Calculated properties

| formula | space group | system | experiment | theory | remark | result |
|---|---|---|---|---|---|---|
| YAlO3 | Imma | - | YAlO3 (perovskite, Pnma): formation enthalpy = -1813.4 kJ/mol (298 K) | GGA-PBEsol | - | formation energy per atom -3.39 eV/atom |
| rhombohedral Sb(11-20) surface | R-3m | d_slab = 4.4 Å | - | PBEsol+D3(BJ) | doubtful: it includes the strain energy of another functional's geometry | surface energy σ 0.67 J/m² |
| Ba4F4BrClI2 | I4mm | - | - | r²SCAN | - | aggregate shear-wave velocity V_S 1.751 km s⁻¹; elastic Debye temperature θ_D 192.0 K |
| ordered ReNi2Ga0.5Al0.5 | C2/m | - | - | PET-OMat-S (machine-learned potential) | - | formation energy per atom -0.02 eV/atom |
| WSiGe(010) surface | Pmmn | d_slab = 8.0 Å | - | GGA-PBEsol | - | WF 4.52 eV |
| TaTiC2 | P4/mmm | (110) surface, 8.8 Å film | - | GGA-PBE | - | surface energy σ 1.50 J/m² |
| ordered Cd0.5Hg0.5Se0.5Te0.5(11-20) surface | R3m | d_slab = 8.9 Å | - | GGA-PBEsol | - | mean nearest-neighbour (NN) spacing 2.649 Å; slab thickness between the outermost nuclei 7.548 Å; shortest interatomic contact 2.592 Å |
| BiSbIBr5 | - | sheet | - | PET-OMAD-S+D3(BJ) (machine-learned potential) | - | formation energy per atom -0.80 eV/atom |